DFT results

[r2SCAN ΔSCF on r2SCAN+rVV10 geometries] a-SiO2 functionalized with OH at 4.1 groups/nm², C atom (bonded to 3 H and C; C-C 1.52 Å; one of 2 alike) of intact adsorbed Hf(NEtMe)4, adsorption density 0.69 nm⁻² (remark: its lab check passed, but had no case like this; one small patch, and a learned potential made the glass; the surface is metastable, as it has a lower form; at best metastable, as a reacted form is lower): C 1s BE (vs. E_vac of the adsorbate-free surface, one-point calibration to experiment) = 289.81 eV